DFT results

Q: What does DFT-PBEsol give for HfTiV2O8 (C222)?
A: The mean interatomic distance between hafnium and its 6 nearest neighbouring atoms is 2.049 Å.

Task: estimate the DFT-PBE result for the (11-20) face of NbMo2CN2 (P3m1) (5.8 Å film).
Answer: work function 4.24 eV

Task: estimate the DFT-PBEsol result for the (110) face of CoPt3Ni2 (P4/mmm) (3.8 Å film).
Answer: density of electronic states g(E) within roughly 0.2 eV on either side of the Fermi level 1.472 states/eV per atom, spin polarisation in the vicinity of the Fermi level -61.02 % and largest local spin magnetic moment μ_spin 2.031 μ_B

Q: What does PBE+D3(BJ) give for a two-dimensional structure of α-tin monoxide (P4/nmm) (4 layers)?
A: The mean nearest-neighbour (NN) spacing is 2.237 Å, the thickness t measured between outermost atomic centres is 16.68 Å and the average spacing between adjacent layers is 4.779 Å.

Q: What does DFT-PBE give for the (100) face of TlGaSeTe (P4/mbm) (4.2 Å film)?
A: The electron affinity (EA) is 4.39 eV.

When bulk Zr2Ni (I4/mcm) is measured, the band gap is 0 eV (a metal, no gap).
Task: estimate the DFT-r2SCAN result for the (101) surface of C16 Zr2Ni (I4/mcm) (10.2 Å film).
Answer: calculated electronic band gap 0.00 eV

Task: estimate the WC result for the (110) face of β-mercury sulfide (F-43m) (12.5 Å film) (remark: doubtful: it includes the strain energy of another functional's geometry).
Answer: surface energy 0.34 J/m²

Task: estimate the revTPSS result for the (11-20) face of In3P2As (P3m1) (8.4 Å film).
Answer: electron affinity (EA) 3.84 eV

Task: estimate the DFT-PBEsol result for In2Ga3As3N2 (C2) (remark: doubtful).
Answer: elastic-constant Debye temperature TD 339.7 K

Q: What does DFT-HSE06 give for CaFe2Si4O12 (C2) (remark: not the ground state)?
A: The calculated max. energy gap near EF is 3.900 eV, the calculated HOMO-LUMO gap is 3.900 eV and the largest local spin magnetic moment μ_spin is 4.092 μ_B.

Experiment gives La2O3 (C-form, Ia-3) an optical gap of 5.6 eV (film, onset of strong absorption, UV absorption edge).
Q: What does HSE06@PBE give for the (0001) face of A-type lanthanum oxide (6.0 Å film)?
A: The calculated min. direct gap is 5.519 eV.

Task: estimate the DFT-r2SCAN result for a neutral C antisite on the Si site (CSi) in Ge2SiC (P-4m2) (32-atom cell).
Answer: density of electronic states g(E) within roughly 0.4 eV on either side of the Fermi level 0.051 states/eV per atom

Q: What does DFT-PBEsol give for Pd3PtGe4 (Pm)?
A: The enthalpy of formation is -0.52 eV/atom.

Task: estimate the DFT-PBEsol result for a neutral B vacancy (VB) in cristobalite-type boron phosphate (I-4) (30-atom cell).
Answer: calculated max. energy gap near EF 5.914 eV and calculated HOMO-LUMO gap 0.456 eV

Task: estimate the AM05 result for Au substituting for Cd (site 3 of 4) in Cd6SSe5 (R3) (1 in 12) (remark: doubtful).
Answer: total spin magnetic moment of the cell 0.481 μ_B and largest local spin magnetic moment μ_spin 0.105 μ_B

Task: estimate the PBE+D3(BJ) result for a neutral S vacancy (VS) (site 3 of 7) in Hf2Pt2S7Se (P1) (24-atom cell, from the pure elements).
Answer: E_form 1.94 eV

Task: estimate the PET-OMat-S (machine-learned potential) result for Ru2PtNi (P3m1).
Answer: average volume per atom 13.6 Å^3/atom

Q: What does DFT-PBE give for a (001)-oriented film of tungsten (about 14 Å thick, with Au for the outermost W)?
A: The calculated electronic band gap is 0.00 eV.

Q: What does DFT-PBEsol give for Hf substituting for Nb in NbPO5 (P4/nmm) (1 in 4)?
A: The cell length a is 6.493 Å, the c-axis lattice parameter is 4.043 Å, the mean distance between the dopant and its 5 nearest neighbours is 2.021 Å and the change in average atomic volume is 1.092 %.

Q: What does revPBE give for the (100) face of IrSbS (Pmn21) (3.8 Å film)?
A: The surface energy is 0.74 J/m².

Q: What does DFT-r2SCAN give for the (010) face of CuInSeS (Cc) (11.9 Å film)?
A: The electron affinity (EA) is 4.35 eV.

Q: What does DFT-PBEsol give for alpha-ZrPt?
A: The density of electronic states g(E) within roughly 0.2 eV on either side of the Fermi level is 0.440 states/eV per atom.

Task: estimate the rigid-ion Morse (force field) result for the (001) surface of Ti2SnGeO8 (Immm) (9.8 Å film).
Answer: surface energy 1.76 J/m²

Q: What does PET-OMat-S (machine-learned potential) give for a neutral Te vacancy (next to 3 Fe) in FeVTe4 (P-6m2) (24-atom cell, from the pure elements) (remark: doubtful: it includes the strain energy of another functional's geometry)?
A: The E_form is 0.13 eV.

Task: estimate the PET-OMat-S (machine-learned potential) result for TiCo6Ge6 (P6/mmm).
Answer: enthalpy of formation -0.29 eV/atom

Q: What does DFT (LDA) give for the (11-20) face of InGaP2 (R-3m) (7.5 Å film) (remark: doubtful: it includes the strain energy of another functional's geometry)?
A: The surface energy is 0.73 J/m².

Task: estimate the DFT-PBE result for the (11-20) face of Si2CGe (P3m1) (8.6 Å film) (remark: doubtful: it includes the strain energy of another functional's geometry).
Answer: surface energy 0.05 J/m²

Q: What does CHGNet 0.3.0 (machine-learned potential) give for the (11-20) face of Ga3AsSb2 (P3m1) (8.5 Å film)?
A: The surface energy is 0.21 J/m².

Q: What does PBE+D3(BJ) give for a two-dimensional structure of Mn2FeO6 (Cmce) (2 layers) (remark: not the ground state)?
A: The density of electronic states g(E) within roughly 0.2 eV on either side of the Fermi level is 0.545 states/eV per atom, the spin polarisation in the vicinity of the Fermi level is -99.98 % and the largest local spin magnetic moment μ_spin is 2.782 μ_B.

When ZrO2 (monoclinic, P21/c) is measured, the mean surface energy is 2.9 J/m² (surface enthalpy, hydrated surface, averaged over facets, calorimetry on nanoparticles).
Task: estimate the SevenNet-l3i5 (machine-learned potential) result for the (100) face of polar orthorhombic zirconia (8.0 Å film).
Answer: surface energy 1.03 J/m²

Task: estimate the PET-OMat-S (machine-learned potential) result for the (11-20) surface of InGa4Sb5 (R3m) (4.4 Å film).
Answer: surface energy 0.34 J/m²

Task: estimate the r2SCAN+rVV10 result for Sb substituting for Mo in a sheet of WMoTe4 (1 in 6) (remark: doubtful).
Answer: work function 4.79 eV